First-principles data

* orthorhombic hafnium dioxide (space group Pca2$_{1}$), $\mathrm{Ni_{i}}$ defect: r2SCAN shortest Ni–O bond length, q = +4 1.83 Å, shortest Ni–O bond length, q = +3 1.82 Å, shortest Ni–O bond length, q = +2 1.91 Å, shortest Ni–O bond length, q = +1 1.90 Å, shortest Ni–O bond length, q = 0 1.83 Å, shortest Ni–O bond length, q = -2 2.00 Å